{"formula": "Nb", "case": "(111) slab, about 11 Å thick, with W for the outermost Nb", "xc": "rev-vdW-DF2", "theoretical band gap [eV]": 0.00}
{"formula": "orthorhombic NiHfGe2(100) slab", "sg": "Pmn2_1", "case": "5.8 Å film", "xc": "DFT (r2SCAN)", "theoretical band gap [eV]": 0.00}
{"formula": "tetragonal RhFe2Cr(100) slab", "sg": "I4/mmm", "case": "7.2 Å film", "xc": "DFT-PBEsol", "remark": "doubtful", "theoretical band gap [eV]": 0.00}
{"formula": "Sc5PSe4", "sg": "I4/m", "case": "(100) surface, 8.5 Å film", "xc": "HSE03", "theoretical band gap [eV]": 0.00}